First-principles data

crystal & space group & system & method & remark & result & experimental value \\
\hline
α-Sn (110) surface & Fd-3m & 4.7 Å film, hydrogen-capped & PET-OMat-S (machine-learned potential) & - & excess energy per unit surface area vs. the bulk and free H2 molecules 0.389 J/m2 & - \\
K2RhF6 & - & (10-10)-cut slab, about 10 Å thick, with Cs for the outermost K & r2SCAN & - & maximum local spin moment 0.586 μ_B & - \\
Cu3Sn (0001) surface & P6_3/mmc & 4.2 Å film & MS2 & doubtful: it includes the strain energy of another functional's geometry & surface energy γ 1.2 J/m2 & - \\
NiGe & - & (001)-cut slab, about 9 Å thick, with Al for the outermost Ge & PBEsol & - & average nearest-neighbor distance ⟨dNN⟩ 2.323 Å; geometric thickness (center to center of the outermost atoms) 7.068 Å; shortest interatomic distance between a substituted site and the remainder of the film 2.318 Å & - \\
B20 CoGe (001) surface & P2_13 & 9.2 Å film & PBE & doubtful: it includes the strain energy of another functional's geometry & surface energy γ 1.2 J/m2 & - \\
antifluorite Ir2P (111) surface & - & 16.1 Å film & PET-OMAD-S (machine-learned potential) & - & surface energy γ 2.3 J/m2 & - \\
TiNbO4 & P-42_1m & - & PBE & - & modulus of rigidity (Hill average) 94.19 GPa; Hill Young's modulus EH 245.3 GPa; C11 267.1 GPa; C12 185.9 GPa; C13 147.2 GPa; C33 374.8 GPa & - \\
Ga3PSb2 (100) surface & I-4m2 & 6.3 Å film & PBE & - & average nearest-neighbor distance ⟨dNN⟩ 2.537 Å; slab thickness between the outermost nuclei 4.931 Å; shortest interatomic contact 2.379 Å & - \\
Pd3RuPt2Si3 & Amm2 & - & MACE-MPA-0 (machine-learned potential) & - & E_form -0.6 eV per atom & - \\
ordered Ba0.5Ca0.5Hf0.5Zr0.5O3 & I-4 & - & MACE-MPA-0 (machine-learned potential) & doubtful: the cell and its end members may not have kept one structure & alloy formation enthalpy from the I-42m parent compounds BaCaZr2O6 and BaCaHf2O6 0.473 meV per atom & - \\
ordered Cd0.5Hg0.5Se0.5Te0.5 (11-20) surface & R3m & 6.7 Å film & PBEsol & - & average nearest-neighbor distance ⟨dNN⟩ 2.650 Å; slab thickness between the outermost nuclei 4.999 Å; shortest interatomic contact 2.584 Å & - \\
GaBSb2 (11-20) surface & R3m & 6.1 Å film & MACE-MPA-0 (machine-learned potential) & - & surface energy γ 0.3 J/m2 & - \\
ordered Ba0.75Sr0.25SiN2 & Cm & - & PET-MAD-S 1.6 (machine-learned potential) & - & aggregate shear-wave velocity VS 2.612 km s⁻¹; elastic Debye temperature θD 355.1 K & - \\
Ca2NH & P-3m1 & - & WC & - & calculated band gap 1.6 eV & - \\
Ga3AlAs4 & P3m1 & - & PBE & - & unit cell dimension a 4.062 Å; c lattice constant 13.37 Å & - \\
rutile TiO2 & P42/mnm & V substituting for Ti, 1 in 8 & LDA+U & doubtful & net magnetic moment of the simulation cell (spin only) 1 μ_B & - \\
ordered Sr2Hg0.5Cd0.5Ge & R-3m & neutral missing Sr atom (V_Sr) (next to 3 Cd, 4 Ge and 1 Hg), 32-atom cell, from the pure elements & MACE-MPA-0+D3(BJ) (machine-learned potential) & - & E_form 1.7 eV & - \\
InGaAsSb & R3m & (11-20) surface, 4.4 Å film & PW91 & - & IP 5.0 eV & - \\
Zr3CN & R-3 & Sc substituting for Zr, 1 in 18 & PBEsol & - & ΔE_sub 0.3 eV & - \\
CoAl & - & (110)-cut slab, about 10 Å thick, with Pt for the outermost Al & PBE & - & average nearest-neighbor distance ⟨dNN⟩ 2.464 Å; geometric thickness (center to center of the outermost atoms) 8.254 Å; shortest interatomic distance between a substituted site and the remainder of the film 2.469 Å & - \\
SnSi3C2Ge2 & P3m1 & - & PET-OMat-S (machine-learned potential) & - & min. optical phonon freq. at Γ (imag. as negative) 40.46 cm^-1 & - \\
AgBiI4 & Imma & - & PET-MAD-S 1.6+D3(BJ) (machine-learned potential) & - & E_form -0.7 eV per atom & - \\
ScInAl2N4 & I-4 & Sn substituting for In, under -1% of biaxial strain in the (001) plane, 1 in 4 & PBEsol & - & calculated widest gap in the density of states around EF 2.255 eV; calculated electronic gap between occupied and empty levels 0.000 eV & - \\
HfSnO4 & I4_1/amd & Hf-site vanadium, 1 in 4 & PBEsol & - & net magnetic moment of the simulation cell (spin only) 1 μ_B; maximum local spin moment 1.095 μ_B & - \\
ordered PbTe0.5S0.5 & P4/mmm & neutral Te-on-Pb antisite defect (Te_Pb) (next to 2 S and 4 Te), 32-atom cell & PBE & doubtful: the moment doesn't fit the electron count, so bands are partly filled on this k-mesh & net magnetic moment of the simulation cell (spin only) 0.620 μ_B; maximum local spin moment 0.311 μ_B & - \\
theta-Al2O3 & - & neutral interstitial F (F_i), 30-atom cell & HSE06+D3(BJ) & - & calculated widest gap in the density of states around EF 5.491 eV; calculated electronic gap between occupied and empty levels 0.619 eV; net magnetic moment of the simulation cell (spin only) 1 μ_B; maximum local spin moment 0.457 μ_B & undoped Al2O3 (θ, C2/m): band gap 7.4 eV \\
ZnWO4 & P2/c & neutral O interstitial, 24-atom cell & HSE06@PBE & - & calculated widest gap in the density of states around EF 4.292 eV; calculated electronic gap between occupied and empty levels 4.292 eV & - \\
wurtzite CdTe (10-10) surface & - & 8.1 Å film & HSE06@PBE & - & IP 5.8 eV & CdTe (F-43m): ionisation energy 5.7 eV \\
Cs4NaLiCo2F12 & R3m & - & PBE+U & - & maximum local spin moment 3.257 μ_B & - \\
MoAg & P2_1/m & - & PBEsol & - & incompressibility 179 GPa & - \\
ordered Zn0.25Cd0.75Se & I-42m & isolated sheet, 3 layers & LDA & - & E_vac − E_CBM 4.9 eV & - \\
Au3Cu & Cmmm & Cu-site Pt (Pt_Cu), 12.5% Pt & PBEsol & - & unit cell dimension a 5.713 Å; b 11.37 Å; c lattice constant 3.960 Å; average distance from the impurity site to the 12 nearest atoms 2.844 Å; relative change in volume per atom 0.604 % & - \\